Calculated properties

According to r²SCAN, AsGa2Pd6 [P-62m, #189] has a Drude plasma frequency of 4.67 eV, a square root of the mean-square Fermi velocity of 6.04 ×10⁵ m/s, a resistivity–mean free path product (ρλ) of 14.4 ×10⁻¹⁶ Ω m², a minimum plasma energy ħω_p of 4.29 eV, an ωp,max of 5.35 eV and a resistivity–mean free path product along the best axis of 11.2 ×10⁻¹⁶ Ω m².